Computed values

At the r²SCAN level, interstitially incorporated In in amorphous Ti38B25N37 (largest interstitial voids as initial sites, relaxed, arithmetic mean over sites) (remark: not checked against measurements; a learned potential made the glass) shows an E_sol (ref. bulk In) of 2.07 eV.
At the r²SCAN level, an O atom (neighbours Ga at 1.84 Å (which has 4 O), Zn at 1.91 Å (4 O), Ga at 1.94 Å (5 O)) in amorphous Ga-Zn-O with Ga:Zn = 1:2 (non-defective cell, melt-quench realization 4) (remark: not checked against measurements; a learned potential made the glass) shows an initial-state ΔBE(O 1s) vs. the O mean in the defect-free film of -0.26 eV.
At the harmonic transition-state theory on optB88-vdW//rev-vdW-DF2 level, Si2H6* → SiH3SiH2* + H* on Ru(10-15) with 2.4 nm⁻² of preadsorbed N,N'-dimethylacetamidinate (1.69 nm² cell, Me-amd: N,N'-dimethylacetamidinate) (remark: the same calculation in rev-vdW-DF2 missed its lab check on clean surfaces' barriers; an adsorbate has partly split; an adsorbed state may be short-lived; it may split as it lands) shows a log10(k1/s⁻¹), forward step, T = 200 °C of 13.0, a log10(k1/s⁻¹), forward step, T = 300 °C of 13.1 and a log10(k1/s⁻¹), forward step, T = 400 °C of 13.1.
According to r²SCAN+rVV10//rev-vdW-DF2, the reaction H2* → 2 H* on Al/Ni-terminated NiAl(110) precovered with 4.3 N(CH3)2 per nm² (0.94 nm² cell) (remark: the same calculation in rev-vdW-DF2 missed its lab check on clean surfaces' barriers; the barrier may be far too high, as the path may not begin at the reactant's lowest pose; any barrier to entering the layer is left out) has an Ea,app (from the gas-phase reactant) of -0.01 eV.
At the transition-state theory on RPBE//r²SCAN+rVV10 level, the reaction SiH2Cl2(g) + NH2* → NH(SiH2Cl)* + HCl(g) (exchange with a surface group; the two bonds swap partners) at a surface Ga atom on otherwise unpassivated GaN(10-10) surface (N-H at a neighbouring site, 1.32 nm² periodic surface cell) (remark: not checked against measurements; a barrierless path may exist; a lower path may exist) shows a log10 of the gas-surface reaction rate in s⁻¹ per free site at a reactant gas pressure of 1 Torr and 700 °C of 0.5, a log10 of the gas-surface reaction rate in s⁻¹ per free site at a reactant gas pressure of 1 Torr and 900 °C of 0.8, a log10 of the gas-surface reaction rate in s⁻¹ per free site at a reactant gas pressure of 1 Torr and 1100 °C of 1.0, a log10 of the rate constant in s⁻¹ from an intermediate at 700 °C of 7.8, a log10 of the rate constant in s⁻¹ from an intermediate at 900 °C of 9.0 and a log10 of the rate constant in s⁻¹ from an intermediate at 1100 °C of 9.8.
At the r²SCAN on HSE06 geometries level, C on N's site next to O on N's site in h-BN (P63/mmc) (at the measured lattice, charge +1, spin 1/2, about Cs symmetry, nucleus: N with 3 B at 1.40 to 1.48 Å, 2.53 Å from the atom with the most spin) shows a ¹⁴N nuclear quadrupole coupling constant of -0.48 MHz and a net unpaired spin inside the atomic Voronoi polyhedron of 0.050 electrons.
According to HSE06 ΔSCF on r²SCAN+rVV10 geometries, a C atom (bonded to 2 H, C and S) of intact adsorbed BuSH on bare monoclinic HfO2(-111) (coverage 0.76 per nm²) (remark: its lab check passed, but had no case like this) has a C 1s binding energy (referenced to the vacuum level of the adsorbate-free surface, calibrated to one measured line) of 290.84 eV.
According to r²SCAN, an O atom (bonded to 4 In; to 3 In without the defect; 2.48 Å from the defect) at interstitial H (charge -1; as H on metal; nearest metals In at 1.8 Å, In at 2.0 Å, In at 2.9 Å, In at 3.1 Å and In at 3.1 Å) in In2O3 (amorphous) (remark: such values missed their lab check; a learned potential made the glass; usually not the lowest form at this charge; includes a lasting rearrangement of the glass) has a ¹⁷O C_Q of -1.92 MHz and an EFG asymmetry parameter η of 0.19.
According to r²SCAN+rVV10, perovskite BaZrO3 with 1 Al for Zr and 1 Nb for Zr in 8 formula units (lowest arrangement found, stress-free, space group Pm-3m) (remark: not checked against measurements) has a Zr effective coordination number of 6, a maximum deviation of zirconium from its ideal crystallographic position of 0.00 Å, an avg. bond distance for Al of 2.007 Å, a minimum Al bond distance d_min of 2.007 Å, an Al effective coordination number of 6 and a maximum deviation of aluminum from its ideal crystallographic position of 0.00 Å.
At the r²SCAN with a full core hole level, an O atom (of a hydroxyl; neighbours Zn at 1.96 Å (which has 4 O), Zn at 2.00 Å (5 O), In at 2.29 Å (6 O); H at 1.020 Å; 1.02 Å from the defect) at interstitial H (charge +1; as a hydroxyl; nearest metals Zn at 2.4 Å, Zn at 2.4 Å, Zn at 2.5 Å, In at 2.7 Å and Zn at 2.8 Å) in amorphous In-Ga-Zn oxide (In:Ga:Zn = 1:1:2) (1 eV broadening, energy scale calibrated to ZnO's measured peak) (remark: such values missed their lab check; a learned potential made the glass; includes a lasting rearrangement of the glass) shows an O K-edge absorption onset at a cross section of 0.25 Mb of 533.26 eV, an O K-edge XAS centroid (528–548 eV) of 539.71 eV, an E_peak (O K-edge XAS, peak 1 of 2) of 535.4 eV and an E_peak (O K-edge XAS, 2nd of 2 peaks) of 540.0 eV.
According to harmonic transition-state theory on rev-vdW-DF2, Cl elimination from adsorbed IrCl3 to adsorbed IrCl2 on Si-terminated IrSi(011) (lattice axes b < a < c) carrying 7.6 preadsorbed Si/nm² (simulation cell of 1.57 nm² in the surface plane) (remark: this method missed its lab check on clean surfaces' barriers; no saddle, as the path falls straight to the products; may be too fast, as any rise to the separated fragments isn't counted) has a log10 of the reaction probability per incident gas molecule at 300 °C of 0.0.
According to B3LYP-D4/C-PCM, Si–N bond cleavage in the silicon nitride cluster model Si(NH2)F2-NHSiH3 by HF with H3PO4 in aqueous solution (microsolvated by 3 additional H2O, c(preassociated etchant) = 1 mol/L, associative path) (remark: this method missed its lab check; probably overstates the barrier, as another protonated group would leave first; ωB97M-V's Si-N barriers are far below those from measured etch rates) has a free energy rise between the two structures that determine the ωB97M-V barrier (25 °C) of 87.7 kJ mol⁻¹.
According to HSE, Sr incorporated on the Nb sublattice in B-Nb2O5 has a distance between Sr and its nearest neighbor O in the +3 charge state of 2.32 Å, a distance of the Sr atom from the lattice site, charge +3 of 0.38 Å, a distance between Sr and its nearest neighbor O in the +1 charge state of 2.33 Å, a distance of the Sr atom from the lattice site, charge +1 of 0.47 Å, a distance between Sr and its nearest neighbor O in the 0 charge state of 2.33 Å and a distance of the Sr atom from the lattice site, charge 0 of 0.39 Å.
According to r²SCAN-D4//ωB97X-D3(BJ), the gas-phase protolysis Ru(Me-amd)2(CO)2 + (CH3)2NNH2 → Ru(CH3N(CH3)NH)(Me-amd)(CO)2 + HMe-amd (HMe-amd: N,N'-dimethylacetamidine, Me-amd: N,N'-dimethylacetamidinate) (remark: the same calculation in ωB97M-V missed its lab check on activation energies; the saddle lies below the separated products) has an enthalpy of activation at 298 K (singlet pathway, from separated reactants) of -41.4 kJ mol⁻¹.
At the r²SCAN+rVV10 level, the reaction Ta-N + HBr → Ta-Br + H-N of one molecule with one Ta-N bond in amorphous phase of Ta3N5 (reacting Ta–N bond of 2.06 Å, one selected for a low-lying TS, attacked Ta 6-fold coordinated by N, leaving N with 3 Ta neighbours at 103° and 119° to the bond, molecule not yet present) (remark: a learned potential made the glass) shows an atoms-in-molecules (AIM) charge on the Ta undergoing attack of 2.61 e and a net atomic charge of the leaving N from Bader analysis of -1.53 e.
At the G0W0@ωB97X-D3(BJ)//ωB97X-D3(BJ) level, gaseous MoCl2(NMe2) (name: dichloro(dimethylamido)molybdenum) (remark: not checked against measurements) shows an EB of occupied level 1 (numbered from the HOMO, degenerate levels grouped) of 8.3 eV, an EB of occupied level 2 (numbered from the HOMO, degenerate levels grouped) of 8.8 eV, an EB of occupied level 3 (numbered from the HOMO, degenerate levels grouped) of 8.9 eV, an EB of occupied level 4 (numbered from the HOMO, degenerate levels grouped) of 9.8 eV, an EB of occupied level 5 (numbered from the HOMO, degenerate levels grouped) of 11.3 eV and an EB of occupied level 6 (numbered from the HOMO, degenerate levels grouped) of 11.5 eV.